DFT results

GaAlV6 in Pm-3 | AM05 | electronic density of states near the Fermi level (within about 0.2 eV): 1.878 states/eV per atom
W2InSi3 in P4mm | DFT (LDA) | electronic density of states near the Fermi level (within about 0.2 eV): 0.382 states/eV per atom
CuAg2In in I4/mmm | TM | electronic density of states near the Fermi level (within about 0.2 eV): 0.297 states/eV per atom | Fermi velocity averaged over the Fermi surface: 11.87 10⁵ m/s
Co2NiSi2 in P3m1 | HSE03 | electronic density of states near the Fermi level (within about 0.2 eV): 0.306 states/eV per atom | isotropic shear modulus μ (Hill approximation): 89.26 GPa | Young's modulus E in the Hill approximation: 235.4 GPa | C11: 361.3 GPa | C12: 204.5 GPa | C13: 91.65 GPa